{"compound": "6-monolayer-thick MoSe₂ film with AbA/BcB/CaC/AbA/BcB/CaC stacking order", "system": "bottom-up stacking notation, uppercase anions", "method": "r2SCAN+rVV10", "remark": "not checked against measurements", "interlayer binding energy per van der Waals gap [meV/Å^2]": 21.77}